Simulation summary

formula & symmetry & method & magnetic moment [μ_B/atom] \\
\hline
hexagonal Hf$_2$NbMn$_3$ & P6$_3$/mmc & r2SCAN & 0.00 \\
tetragonal CuAl$_3$P$_2$Te$_2$ & P$\bar{4}$m2 & r2SCAN & 0.00 \\